Computed values

We ran HSE12s on ordered Sc₂Hf₀.₅Zr₀.₅In (I4/mmm, No. 139) and found that its longitudinal sound speed in the polycrystalline material is 4.801 km/s, its aggregate shear-wave velocity VS is 2.780 km/s and its θD from elastic constants is 321.9 K.
We ran DFT-HSE06 on Mn3Si (Pm-3n) (remark: doubtful) and found that its longitudinal sound speed in the polycrystalline material is 5.378 km/s, its aggregate shear-wave velocity VS is 3.484 km/s and its θD from elastic constants is 456.9 K.